First-principles data

We ran HSE06 on the Na_{Ca} defect in NaCaSiO3(OH) (P2_1) (remark: further charges may be stable) and found that its (0/-1) acceptor level above the valence band is 0.81 eV and its (0/-1) acceptor level below the conduction band is 5.49 eV. When the Al_{Ga}–N_{O} center in monoclinic gallia is calculated with PBE0, the (+1/0) donor level above the valence band is 2.02 eV and the (0/-1) acceptor level above the valence band is 2.93 eV. When C on Sb's site in Li3SmSb2 (P-3m1) is calculated with r2SCAN with HSE06 band edges (remark: 4f levels left out), the (0/-1) acceptor level above the valence band is 0.00 eV and the (0/-1) acceptor level below the conduction band is 0.07 eV. When P vacancy in Cd2GeSiP4 (I-4) is calculated with HSE06 (remark: further charges may be stable), the (+3/+1) transition level above the valence band is 0.05 eV, the (+3/+1) transition level below the conduction band is 2.03 eV, the (+1/0) donor level above the valence band is 0.86 eV, the (+1/0) donor level below the conduction band is 1.22 eV, the (0/-1) acceptor level above the valence band is 0.92 eV and the (0/-1) acceptor level below the conduction band is 1.16 eV.